First-principles data

| crystal | symmetry | system | theory | remark | result |
|---|---|---|---|---|---|
| beta-gallia | - | Zn_Ga–Ti_Ga center, minimum-energy configuration at every charge state | HSE06 | its two charges lie on unlike sites or axes; not checked against measurements | (+/0) donor level above the valence band 0.62 eV; shift per unit pressure of the (+1/0) defect level measured from the valence band edge, E_T − E_V -3 meV/GPa; pressure coefficient of the (+1/0) transition level relative to the conduction band, as depth below the CBM 49 meV/GPa |
| elemental silicon | - | Sn_Si–Ga_Si center, N↑ − N↓ equivalent to 1 μB at q = 0 and 0 μB at q = -1 | HSE06 | the pair isn't bound at some charges | (0/-) acceptor level above the valence band 0.21 eV; (0/-) acceptor level below the conduction band 0.93 eV |
| BiSbTe3 | P2/m | Pd_Sb, ordered alloy | r2SCAN+rVV10 with HSE06 band edges | an unsure finite-size correction; spin-orbit coupling matters here, and is left out; less sure for a partly filled d or f shell; a charge may not be stable; this method missed its lab check | (-/3-) transition level above the valence band 0.47 eV; (-/3-) transition level below the conduction band 0.14 eV |
| alpha-aluminium oxide | R-3c | H_i–Hf_Al center, N↑ − N↓ equivalent to 1 μB at q = +1 and 0 μB at q = 0 | HSE06 | one charge is never the lowest (negative U) | (+/0) donor level above the valence band 3.16 eV; (+/0) donor level below the conduction band 4.95 eV |
| bixbyite yttrium(III) oxide | - | Ge_Y–F_O center, minimum-energy configuration at every charge state | HSE06 | its two charges lie on unlike sites or axes; not checked against measurements | (2+/0) transition level above the valence band 3.33 eV; shift per unit pressure of the (+2/0) defect level measured from the valence band edge, E_T − E_V 43 meV/GPa; pressure coefficient of the (+2/0) transition level relative to the conduction band, as depth below the CBM -14 meV/GPa |
| aluminium nitride | - | Ti_Al–Si_Al center, minimum-energy configuration at every charge state | DD-r2SCAN | not checked against measurements | (0/-) acceptor level above the valence band 6.13 eV; shift per unit pressure of the (0/-1) defect level measured from the valence band edge, E_T − E_V 13 meV/GPa; pressure coefficient of the (0/-1) transition level relative to the conduction band, as depth below the CBM 31 meV/GPa |
| hafnium zirconate | P-1 | Zn_Hf, ordered alloy | DD-RSH-CAM | - | (0/2-) transition level above the valence band 2.07 eV; (0/2-) transition level below the conduction band 4.46 eV |
| alpha-arsenic(III) telluride | C2/m | Pt_i | HSE06 | a lower state may be missing; spin-orbit coupling matters here, and is left out; less sure for a partly filled d or f shell; a charge may not be stable; this method missed its lab check | (3+/0) transition level above the valence band 0.23 eV; (3+/0) transition level below the conduction band 0.51 eV |
| rutile GeO2 | P42/mnm | interstitial Mo | DD-RSH-CAM | a lower state may be missing; less sure for a partly filled d or f shell; the host's gap may be too wide; this method missed its lab check | (5+/4+) transition level above the valence band 1.87 eV; (5+/4+) transition level below the conduction band 3.33 eV; (4+/2+) transition level above the valence band 2.98 eV; (4+/2+) transition level below the conduction band 2.21 eV |